[transition-state theory on optB88-vdW//r2SCAN+rVV10] a-Al2O3 slab with 7.2 surface OH per nm², reaction FC6H4NH2 → C6H5FN* + H* (by N-H scission), 1.11 nm² cell, gas at 10 Pa (remark: r2SCAN+rVV10 missed its lab check on sticking probabilities; one patch of a glass that a learned potential made; the product can fall back, so it assumes a further step that takes 1 s; the slab has a lower form; with estimated vibrations): log10 of the net rate per site in s⁻¹, ignoring competing reactions (150 °C) = -9.6, log10 of the net rate per site in s⁻¹, ignoring competing reactions (250 °C) = -8.7, log10 of the net rate per site in s⁻¹, ignoring competing reactions (350 °C) = -9.7, log10 of the net rate per site in s⁻¹, ignoring competing reactions (450 °C) = -10.4
[transition-state theory on optB88-vdW//r2SCAN+rVV10] Mo(110) (clean surface), reaction [O]* + Mo(CO)6 → [O]Mo(CO)5* + CO at a full inhibitor layer of butanoic acid (bound by nPrCOOH → C4H7O* + O* + ½ H2; 3.9 per nm²), 1.54 nm² cell, gas at 10 Pa (remark: not checked against measurements; an unconfirmed saddle; the separated products may be too high; with estimated vibrations): log10 of the net rate per site in s⁻¹, ignoring competing reactions (150 °C) = -18.5, log10 of the net rate per site in s⁻¹, ignoring competing reactions (250 °C) = -15.7, log10 of the net rate per site in s⁻¹, ignoring competing reactions (350 °C) = -13.7
[transition-state theory on r2SCAN+rVV10] bare W(110), reaction [O]* + Hf(NMe2)4 → NMe2* + [O]Hf(NMe2)3 (Hf(NMe2)4 = tetrakis(dimethylamido)hafnium) at a full inhibitor layer of butanoic acid (bound by nPrCOOH → C4H7O* + O* + ½ H2; 4.0 per nm²), 1.48 nm² cell, gas at 10 Pa (remark: not checked against measurements; an upper limit; from a constrained structure, not a true saddle; the final products' energy is unknown; the true top may be higher; with estimated vibrations): log10 of the net rate per site in s⁻¹, ignoring competing reactions (150 °C) = -18.1, log10 of the net rate per site in s⁻¹, ignoring competing reactions (250 °C) = -16.0, log10 of the net rate per site in s⁻¹, ignoring competing reactions (350 °C) = -14.5
[transition-state theory on HSE06-D3(BJ)//r2SCAN+rVV10] a-HfO2 slab with 6.7 surface OH per nm², reaction [C6H13S]* + HfCl4 → Cl* + [C6H13S]HfCl3 at a full inhibitor layer of hexanethiol (bound by HexSH + OH* → C6H13S* + H2O; 4.2 per nm²), 1.19 nm² cell, gas at 10 Pa (remark: not checked against measurements; from a constrained structure, not a true saddle; in the adsorbed product the ligand only bridges to the surface; one patch of a glass that a learned potential made; other bonds change too; the separated products may be too high; the top may be a constrained point on the way into the layer; with estimated vibrations): log10 of the net rate per site in s⁻¹, ignoring competing reactions (150 °C) = -1.7, log10 of the net rate per site in s⁻¹, ignoring competing reactions (250 °C) = -1.5, log10 of the net rate per site in s⁻¹, ignoring competing reactions (350 °C) = -1.5
[transition-state theory on rev-vdW-DF2//r2SCAN+rVV10] SiOCH model surface of methylated a-SiO2 (2.8 Si-CH3/nm², 1.4 OH/nm²), reaction CoCp(CO)2 → Co(C5H5)(CO)* + CO (CoCp(CO)2 = dicarbonyl(cyclopentadienyl)cobalt), 1.45 nm² cell, gas at 10 Pa (remark: this method missed its lab check on sticking probabilities; one patch of a glass that a learned potential made; the slab may have a lower form; with estimated vibrations): log10 of the net rate per site in s⁻¹, ignoring competing reactions (150 °C) = -18.7, log10 of the net rate per site in s⁻¹, ignoring competing reactions (250 °C) = -14.8, log10 of the net rate per site in s⁻¹, ignoring competing reactions (350 °C) = -12.2, log10 of the net rate per site in s⁻¹, ignoring competing reactions (450 °C) = -10.4
[transition-state theory on r2SCAN+rVV10] hydroxylated monoclinic ZrO2(-111), with 4.5 bridging OH per nm², reaction MoOF4 → MoOF3* + F*, 1.33 nm² cell, gas at 10 Pa (remark: this method missed its lab check on sticking probabilities; includes a rearrangement of the surface; the product can fall back, so it assumes a further step that takes 1 s; with estimated vibrations): log10 of the net rate per site in s⁻¹, ignoring competing reactions (150 °C) = -15.3, log10 of the net rate per site in s⁻¹, ignoring competing reactions (250 °C) = -12.4, log10 of the net rate per site in s⁻¹, ignoring competing reactions (350 °C) = -10.5, log10 of the net rate per site in s⁻¹, ignoring competing reactions (450 °C) = -9.1
[transition-state theory on r2SCAN+rVV10] amorphous WO3 slab with a surface OH density of 4.1 per nm², modeling the native oxide on tungsten, reaction [C5H13O2Si]* + Ru(tmm)(CO)3 → [C5H13O2Si]Ru(tmm)(CO)2* + CO (Ru(tmm)(CO)3 = tricarbonyl(trimethylenemethane)ruthenium) at a full inhibitor layer of trimethoxy(propyl)silane (bound by Si(nPr)(OMe)3 + H* → SiC5H13O2* + CH4O; 2.0 per nm²), 1.46 nm² cell, gas at 10 Pa (remark: not checked against measurements; an unconfirmed saddle; one patch of a glass that a learned potential made; with estimated vibrations): log10 of the net rate per site in s⁻¹, ignoring competing reactions (150 °C) = -17.6, log10 of the net rate per site in s⁻¹, ignoring competing reactions (250 °C) = -14.3, log10 of the net rate per site in s⁻¹, ignoring competing reactions (350 °C) = -12.1
[transition-state theory on rev-vdW-DF2//r2SCAN+rVV10] amorphous Si3N4 with surface densities of 4.3 NH2 and 4.3 NH per nm², reaction [C5HF6O2]* + Ru(tmm)(CO)3 → [C5HF6O2]Ru(tmm)(CO)2* + CO (Ru(tmm)(CO)3 = tricarbonyl(trimethylenemethane)ruthenium) at a full inhibitor layer of hexafluoroacetylacetone (enol) (bound by Hhfac + NH2* → C5HO2F6* + NH3; 1.7 per nm²), less one molecule per cell,, 1.16 nm² cell, gas at 10 Pa (remark: not checked against measurements; its edge-sharing tetrahedra may be unusually reactive; one patch of a glass that a learned potential made; the slab has a lower form; with estimated vibrations): log10 of the net rate per site in s⁻¹, ignoring competing reactions (150 °C) = -16.8, log10 of the net rate per site in s⁻¹, ignoring competing reactions (250 °C) = -13.7, log10 of the net rate per site in s⁻¹, ignoring competing reactions (350 °C) = -11.6
[transition-state theory on optB88-vdW//r2SCAN+rVV10] amorphous Ta2O5 with 4.7 OH per nm², reaction C4H10O3P* + H2 → BuPO3H2 + H* at a full inhibitor layer of butylphosphonic acid (bound by BuPO3H2 + OH* → PC4H10O3* + H2O; 4.7 per nm²), 1.27 nm² cell, gas at 10 Pa (remark: r2SCAN+rVV10 missed its lab check on layers' densities and losses; one patch of a glass that a learned potential made; the loss may only thin the layer; the reference surface relaxed to a lower form; the slab has a lower form): log10 of the net rate per site in s⁻¹, ignoring competing reactions (150 °C) = -23.0, log10 of the net rate per site in s⁻¹, ignoring competing reactions (250 °C) = -16.5, log10 of the net rate per site in s⁻¹, ignoring competing reactions (350 °C) = -12.1, log10 of the net rate per site in s⁻¹, ignoring competing reactions (450 °C) = -8.9
[transition-state theory on r2SCAN+rVV10] bare Ru(0001), reaction [C11H19O2]* + Ru(tmm)(CO)3 → [C11H19O2]Ru(tmm)(CO)2* + CO (Ru(tmm)(CO)3 = tricarbonyl(trimethylenemethane)ruthenium) at a full inhibitor layer of 2,2,6,6-tetramethyl-3,5-heptanedione (enol) (bound by Hthd → C11H19O2* + ½ H2; 1.9 per nm²), 1.57 nm² cell, gas at 10 Pa (remark: not checked against measurements; an unconfirmed saddle; with estimated vibrations): log10 of the net rate per site in s⁻¹, ignoring competing reactions (150 °C) = -21.2, log10 of the net rate per site in s⁻¹, ignoring competing reactions (250 °C) = -17.3, log10 of the net rate per site in s⁻¹, ignoring competing reactions (350 °C) = -14.7
[transition-state theory on rev-vdW-DF2//r2SCAN+rVV10] a-TiO2 slab with 4.1 surface OH per nm², reaction O-[C6H11]* + HfCl4 → O-HfCl3* + [C6H11]Cl at a full inhibitor layer of 3-hexyne (bound by hexyne + H* → C6H11*; 2.7 per nm²), 1.46 nm² cell, gas at 10 Pa (remark: not checked against measurements; an unconfirmed saddle; one patch of a glass that a learned potential made; with estimated vibrations): log10 of the net rate per site in s⁻¹, ignoring competing reactions (150 °C) = -10.9, log10 of the net rate per site in s⁻¹, ignoring competing reactions (250 °C) = -6.3, log10 of the net rate per site in s⁻¹, ignoring competing reactions (350 °C) = -4.2
[transition-state theory on optB88-vdW//r2SCAN+rVV10] Ir(111) (clean surface), reaction BuSH → SBu* + H* (by S-H scission; BuSH = butanethiol), 1.02 nm² cell, gas at 10 Pa (remark: r2SCAN+rVV10 missed its lab check on sticking probabilities): log10 of the net rate per site in s⁻¹, ignoring competing reactions (150 °C) = 4.4, log10 of the net rate per site in s⁻¹, ignoring competing reactions (250 °C) = 4.4, log10 of the net rate per site in s⁻¹, ignoring competing reactions (350 °C) = 4.3, log10 of the net rate per site in s⁻¹, ignoring competing reactions (450 °C) = 4.3
[transition-state theory on r2SCAN+rVV10] clean (100) surface of TiN, reaction [C4H7O]* + RuCp2 → C5H5* + [C4H7O]Ru(C5H5)* (RuCp2 = bis(cyclopentadienyl)ruthenium) at a full inhibitor layer of butanal (bound by butanal → C4H7O* + ½ H2; 5.6 per nm²), less one molecule per cell,, 1.78 nm² cell, gas at 10 Pa (remark: not checked against measurements; from a constrained structure, not a true saddle; the constraint may raise the top; the product can fall back, so it assumes a further step that takes 1 s; with estimated vibrations): log10 of the net rate per site in s⁻¹, ignoring competing reactions (150 °C) = -33.4, log10 of the net rate per site in s⁻¹, ignoring competing reactions (250 °C) = -27.0, log10 of the net rate per site in s⁻¹, ignoring competing reactions (350 °C) = -23.9
[transition-state theory on rev-vdW-DF2//r2SCAN+rVV10] bare Cu(111), reaction CH3O3S* + H2O → MeSO3H + OH* at a full inhibitor layer of methanesulfonic acid (bound by MeSO3H → CH3SO3* + ½ H2; 5.4 per nm²), 1.48 nm² cell, gas at 10 Pa (remark: r2SCAN+rVV10 missed its lab check on layers' densities and losses; includes a rearrangement of the surface; other bonds change too; the loss may only thin the layer): log10 of the net rate per site in s⁻¹, ignoring competing reactions (150 °C) = -2.7, log10 of the net rate per site in s⁻¹, ignoring competing reactions (250 °C) = -1.9, log10 of the net rate per site in s⁻¹, ignoring competing reactions (350 °C) = -1.4, log10 of the net rate per site in s⁻¹, ignoring competing reactions (450 °C) = -1.1